{"compound": "wurtzite GaN", "system": "P_N, charge 0, C3v symmetry, local vibrational mode: the 2nd highest of 2, degenerate, in a phonon gap", "method": "RPBE at r2SCAN's lattice", "remark": "its lab check passed, but had no case like this", "harmonic vibrational wavenumber [cm-1]": 472}
{"compound": "β-Si3N4(0001) with 6.0 NH2 and 6.0 NH per nm²", "system": "band of the antisymmetric Si-N stretch of NH bonded to two Si (one mode per cell) at the reacting site after the step N-H* + Si(nPr)Cl3 → N-Si(nPr)Cl2* + HCl, 1.5 nm² cell", "method": "rev-vdW-DF2", "remark": "such values missed their lab check in r2SCAN+rVV10; the product may have lower forms", "ω_harm [cm-1]": 993}
{"compound": "bixbyite In₂O₃", "space_group": "Ia3̄", "system": "C_O–W_In, charge +3, C1 symmetry, local vibrational mode: the highest of 2 found about its light atoms, mainly a stretch of W-C", "method": "RPBE at r2SCAN's lattice", "remark": "its lab check passed, but had no case like this", "harmonic vibrational wavenumber [cm-1]": 898}
{"compound": "Ge(100)-(2×1), with one SH and one H on each dimer, and every SH on the same side of the row", "system": "band of the S-H stretch of SH bonded to Ge (4 modes per cell), 1.3 nm² cell", "method": "r2SCAN+rVV10", "harmonic freq. (intensity-weighted avg.) [cm-1]": 2587, "anharmonicity-corrected wavenumber (Morse model) [cm-1]": 2469, "harmonic vibrational frequency upon H-to-D isotopic substitution [cm-1]": 1858}